Calculated properties

crystal & space group & system & functional & result \\
\hline
triclinic YAl5As5Se & P1 & - & HSE06 & near-Fermi-level density of states (DOS, window half-width ≈ 0.4 eV) 0.136 states/eV per atom \\
orthorhombic Y8C2BiPb3 & Amm2 & +0.8% (001) biaxial strain & HSE12s & near-Fermi-level density of states (DOS, window half-width ≈ 0.4 eV) 0.399 states/eV per atom \\
monoclinic Cd3Y4Fe2 & P2/m & AFM, alternating (010) planes & HSE06 & near-Fermi-level density of states (DOS, window half-width ≈ 0.4 eV) 0.589 states/eV per atom; max. atomic spin moment m_s 2.429 μ_B \\
WMo2CrC4 & Cm & - & SCAN+rVV10 & near-Fermi-level density of states (DOS, window half-width ≈ 0.4 eV) 0.240 states/eV per atom \\
trigonal HfNbSnS6 & P-31c & - & r2SCAN+D3(BJ) & near-Fermi-level density of states (DOS, window half-width ≈ 0.4 eV) 0.235 states/eV per atom \\
tetragonal Sr3Sc2O7 & I4/mmm & +0.75% (001) biaxial strain & r2SCAN & near-Fermi-level density of states (DOS, window half-width ≈ 0.4 eV) 0.919 states/eV per atom; E(ε) − E(0) 1.100 meV atom⁻¹; average in-plane stress (tensile positive) 1.760 GPa \\
NbAlW2Ru4Co8 & I4mm & - & r2SCAN & near-Fermi-level density of states (DOS, window half-width ≈ 0.4 eV) 0.981 states/eV per atom \\
NbMnFeGa & P-43m & - & PBEsol & near-Fermi-level density of states (DOS, window half-width ≈ 0.4 eV) 0.858 states/eV per atom; DOS spin polarization near E_F -54.47 %; max. atomic spin moment m_s 1.017 μ_B \\
rhombohedral Ge6PbTe8 & R-3 & - & r2SCAN+rVV10 & near-Fermi-level density of states (DOS, window half-width ≈ 0.4 eV) 0.358 states/eV per atom \\
monoclinic Hf3V4N7 & C2/m & - & PBEsol & near-Fermi-level density of states (DOS, window half-width ≈ 0.4 eV) 0.377 states/eV per atom \\
monoclinic W2Re3S6Se4 & Cm & - & LDA & near-Fermi-level density of states (DOS, window half-width ≈ 0.4 eV) 0.360 states/eV per atom \\
monoclinic Zr8Ir5RhPd2 & Cm & - & PBEsol & near-Fermi-level density of states (DOS, window half-width ≈ 0.4 eV) 0.688 states/eV per atom \\